Compound & Space group & Case & Functional & Remark & Substitutional energy [eV] \\
\hline
TiPBr & P3m1, No. 156 & Ge replacing P (Ge(P)), 1 of 9 replaced & SevenNet-l3i5 (machine-learned potential) & doubtful: it includes the strain energy of another functional's geometry & 1.03 \\